Simulation summary

Ga4AlP5 (space group I-4m2) was studied in PET-OMAD-S (machine-learned potential), where its elastic stiffness constant C44 equals 57.50 GPa, its Poisson's ratio (Voigt–Reuss–Hill average) equals 0.265, its Vickers hardness H_V from an empirical formula equals 6.663 GPa, its longitudinal sound velocity v_l (polycrystalline) equals 6.032 km s⁻¹, its shear sound speed (polycrystalline) equals 3.412 km s⁻¹ and its Debye temperature derived from elastic moduli equals 414.9 K. Ag₂CdSnTe₄ (space group No. 121) was studied in DFT (PBEsol), where its elastic stiffness constant C44 equals 19.19 GPa, its Poisson's ratio (Voigt–Reuss–Hill average) equals 0.364, its longitudinal sound velocity v_l (polycrystalline) equals 3.212 km s⁻¹, its shear sound speed (polycrystalline) equals 1.487 km s⁻¹ and its Debye temperature derived from elastic moduli equals 155.8 K. CdPd2Cu (space group Fm-3m) was studied in DFT (PBEsol), where its elastic stiffness constant C44 equals 80.08 GPa and its Poisson's ratio (Voigt–Reuss–Hill average) equals 0.394. Within HSE06 hybrid DFT, CaThF₆ (space group No. 225) is found to have an elastic stiffness constant C44 of 7.16 GPa and a Poisson's ratio (Voigt–Reuss–Hill average) of 0.329. ordered Sn₀.₂₅Ge₀.₁₂₅Si₀.₆₂₅ (space group No. 111) was studied in SevenNet-0 (machine-learned potential), where its elastic stiffness constant C44 equals 30.05 GPa, its Poisson's ratio (Voigt–Reuss–Hill average) equals 0.320, its Vickers hardness H_V from an empirical formula equals 4.028 GPa, its longitudinal sound velocity v_l (polycrystalline) equals 5.066 km s⁻¹, its shear sound speed (polycrystalline) equals 2.606 km s⁻¹ and its Debye temperature derived from elastic moduli equals 302.0 K. Within PET-OMat-S (machine-learned potential), Ti₂RhPtPb₂ (space group No. 187) is found to have an elastic stiffness constant C44 of 17.92 GPa, a Poisson's ratio (Voigt–Reuss–Hill average) of 0.393, a longitudinal sound velocity v_l (polycrystalline) of 3.602 km s⁻¹, a shear sound speed (polycrystalline) of 1.511 km s⁻¹ and a Debye temperature derived from elastic moduli of 192.2 K. Within SevenNet-0 (machine-learned potential), TlGa₃Al₂As₆ (space group No. 156) is found to have an elastic stiffness constant C44 of 19.14 GPa, a Poisson's ratio (Voigt–Reuss–Hill average) of 0.326, a longitudinal sound velocity v_l (polycrystalline) of 4.109 km s⁻¹, a shear sound speed (polycrystalline) of 2.087 km s⁻¹ and a Debye temperature derived from elastic moduli of 237.7 K. Within DFT (PBEsol), Ti3Ir2NiZn3 (space group P-62m) is found to have an elastic stiffness constant C44 of 63.66 GPa, a Poisson's ratio (Voigt–Reuss–Hill average) of 0.348, a longitudinal sound velocity v_l (polycrystalline) of 4.993 km s⁻¹, a shear sound speed (polycrystalline) of 2.411 km s⁻¹ and a Debye temperature derived from elastic moduli of 333.8 K. 2H-AlP was studied in DFT (PBEsol), where its elastic stiffness constant C44 equals 36.15 GPa, its max. Γ phonon freq. (computed cell) equals 434.1 cm-1, its Poisson's ratio (Voigt–Reuss–Hill average) equals 0.282, its longitudinal sound velocity v_l (polycrystalline) equals 7.872 km s⁻¹, its shear sound speed (polycrystalline) equals 4.337 km s⁻¹ and its Debye temperature derived from elastic moduli equals 526.4 K. In experiments on AlP (F-43m), the Debye temperature is 687 K (300 K). Within DFT (PBEsol), CuGaSn₂O₆ (space group No. 146) is found to have an elastic stiffness constant C44 of 42.91 GPa, a Poisson's ratio (Voigt–Reuss–Hill average) of 0.334, a longitudinal sound velocity v_l (polycrystalline) of 5.864 km s⁻¹, a shear sound speed (polycrystalline) of 2.925 km s⁻¹ and a Debye temperature derived from elastic moduli of 435.0 K. LiSrAs (space group No. 194) was studied in SevenNet-l3i5+D3(BJ) (machine-learned potential), where its elastic stiffness constant C44 equals 33.77 GPa, its Poisson's ratio (Voigt–Reuss–Hill average) equals 0.227, its longitudinal sound velocity v_l (polycrystalline) equals 4.554 km s⁻¹, its shear sound speed (polycrystalline) equals 2.706 km s⁻¹ and its Debye temperature derived from elastic moduli equals 314.4 K. Zn5S4Te (space group I-4m2) was studied in Stillinger-Weber (force field), where its elastic stiffness constant C44 equals 23.93 GPa, its Poisson's ratio (Voigt–Reuss–Hill average) equals 0.363, its longitudinal sound velocity v_l (polycrystalline) equals 5.266 km s⁻¹, its shear sound speed (polycrystalline) equals 2.444 km s⁻¹ and its Debye temperature derived from elastic moduli equals 293.9 K. Within PET-OMat-S (machine-learned potential), BaLu₂Ag₃ (space group No. 123) is found to have an elastic stiffness constant C44 of 18.59 GPa, a Poisson's ratio (Voigt–Reuss–Hill average) of 0.309, a longitudinal sound velocity v_l (polycrystalline) of 2.908 km s⁻¹, a shear sound speed (polycrystalline) of 1.528 km s⁻¹ and a Debye temperature derived from elastic moduli of 171.8 K. SrLaSi₄ (space group No. 119) was studied in PET-MAD-S 1.6 (machine-learned potential), where its elastic stiffness constant C44 equals 44.07 GPa, its Poisson's ratio (Voigt–Reuss–Hill average) equals 0.235, its longitudinal sound velocity v_l (polycrystalline) equals 5.151 km s⁻¹, its shear sound speed (polycrystalline) equals 3.031 km s⁻¹ and its Debye temperature derived from elastic moduli equals 356.2 K. NbNi₂Cu (space group No. 139) was studied in MACE-MPA-0 (machine-learned potential), where its elastic stiffness constant C44 equals 145.4 GPa, its Poisson's ratio (Voigt–Reuss–Hill average) equals 0.298, its longitudinal sound velocity v_l (polycrystalline) equals 6.190 km s⁻¹, its shear sound speed (polycrystalline) equals 3.321 km s⁻¹ and its Debye temperature derived from elastic moduli equals 471.8 K. Within DFT (PBEsol), MoPtAl₂ (space group No. 123) (remark: doubtful: differences from other cells or methods may come from unequal k-meshes, smearings or other settings) is found to have an elastic stiffness constant C44 of 114.7 GPa. ZrPdGe (space group P-6m2) was studied in PET-OMat-S (machine-learned potential), where its elastic stiffness constant C44 equals 62.32 GPa, its Poisson's ratio (Voigt–Reuss–Hill average) equals 0.298, its longitudinal sound velocity v_l (polycrystalline) equals 5.156 km s⁻¹, its shear sound speed (polycrystalline) equals 2.764 km s⁻¹ and its Debye temperature derived from elastic moduli equals 354.2 K. Ga8P4As3Sb (space group P3m1) was studied in GFN1-xTB (tight binding), where its elastic stiffness constant C44 equals 25.27 GPa, its Poisson's ratio (Voigt–Reuss–Hill average) equals 0.314, its Vickers hardness H_V from an empirical formula equals 4.020 GPa, its longitudinal sound velocity v_l (polycrystalline) equals 4.679 km s⁻¹, its shear sound speed (polycrystalline) equals 2.436 km s⁻¹ and its Debye temperature derived from elastic moduli equals 282.2 K. Within DFT (PBEsol), Hg4SSeTe2 (space group I-42m) is found to have an elastic stiffness constant C44 of 16.56 GPa, a Poisson's ratio (Voigt–Reuss–Hill average) of 0.375, a longitudinal sound velocity v_l (polycrystalline) of 2.870 km s⁻¹, a shear sound speed (polycrystalline) of 1.284 km s⁻¹ and a Debye temperature derived from elastic moduli of 137.8 K. ScZrRu₂ (space group No. 123) was studied in MACE-MPA-0 (machine-learned potential), where its elastic stiffness constant C44 equals 50.39 GPa, its Poisson's ratio (Voigt–Reuss–Hill average) equals 0.291, its longitudinal sound velocity v_l (polycrystalline) equals 5.644 km s⁻¹, its shear sound speed (polycrystalline) equals 3.064 km s⁻¹ and its Debye temperature derived from elastic moduli equals 394.6 K. Within SevenNet-l3i5 (machine-learned potential), PtPd₂NiGe₂ (space group No. 115) is found to have an elastic stiffness constant C44 of 1.33 GPa, a Poisson's ratio (Voigt–Reuss–Hill average) of 0.458, a longitudinal sound velocity v_l (polycrystalline) of 3.880 km s⁻¹, a shear sound speed (polycrystalline) of 1.085 km s⁻¹ and a Debye temperature derived from elastic moduli of 149.1 K. Within SevenNet-0 (machine-learned potential), Fe₂Co₃Mn (space group No. 99) is found to have an elastic stiffness constant C44 of 159.8 GPa, a Poisson's ratio (Voigt–Reuss–Hill average) of 0.252, a longitudinal sound velocity v_l (polycrystalline) of 5.753 km s⁻¹, a shear sound speed (polycrystalline) of 3.315 km s⁻¹ and a Debye temperature derived from elastic moduli of 497.2 K. Li₂CaSe₂ (space group No. 164) was studied in PET-OMat-S (machine-learned potential), where its elastic stiffness constant C44 equals 30.15 GPa, its Poisson's ratio (Voigt–Reuss–Hill average) equals 0.216, its longitudinal sound velocity v_l (polycrystalline) equals 4.874 km s⁻¹, its shear sound speed (polycrystalline) equals 2.934 km s⁻¹ and its Debye temperature derived from elastic moduli equals 347.9 K. Within PET-OMat-S (machine-learned potential), Ga₅AlPN₅ (space group No. 156) is found to have an elastic stiffness constant C44 of 75.46 GPa, a Poisson's ratio (Voigt–Reuss–Hill average) of 0.254, a Vickers hardness H_V from an empirical formula of 12.57 GPa, a longitudinal sound velocity v_l (polycrystalline) of 6.993 km s⁻¹, a shear sound speed (polycrystalline) of 4.018 km s⁻¹ and a Debye temperature derived from elastic moduli of 568.2 K.